orthorhombic Cu6GaSb (Pmm2, #25)
functional: DFT (r2SCAN)
longest Ga–neighbour distance in the first coordination sphere: 2.748 Å

orthorhombic Ni3Co3Ga2 (Pmmm, #47), biaxial ε∥ = +1.2%, (001) plane
functional: DFT (PBEsol)
longest Ga–neighbour distance in the first coordination sphere: 2.532 Å
εzz (z normal to the (001) plane): -1.588 %

monoclinic Ga2Al4P5As (Cm, #8), biaxial ε∥ = +1%, (001) plane
functional: DFT (r2SCAN)
longest Ga–neighbour distance in the first coordination sphere: 2.436 Å
εzz (z normal to the (001) plane): -0.746 %

monoclinic Ca3Cu3Ga6Sn2Si (C2, #5), pressurized to 6 GPa
functional: DFT (r2SCAN)
longest Ga–neighbour distance in the first coordination sphere: 2.647 Å
volumetric strain: -7.180 %

orthorhombic Co5Ga6 (Immm, #71), uniaxial strain ε = -1% along [100]
functional: DFT (r2SCAN)
longest Ga–neighbour distance in the first coordination sphere: 3.010 Å
mean ε_trans: 0.269 %

monoclinic Co3GaAl2In (C2/m, #12), biaxial ε∥ = -1.5%, (001) plane
functional: DFT (PBEsol)
longest Ga–neighbour distance in the first coordination sphere: 2.482 Å
εzz (z normal to the (001) plane): 1.025 %

orthorhombic Ni3AgCuGa3 (Pmm2, #25)
functional: DFT (r2SCAN)
longest Ga–neighbour distance in the first coordination sphere: 2.835 Å

AgCu2GaS4 (Pmn21), -2% uniaxial strain along [001]
functional: DFT (r2SCAN)
longest Ga–neighbour distance in the first coordination sphere: 2.299 Å
mean ε_trans: 0.713 %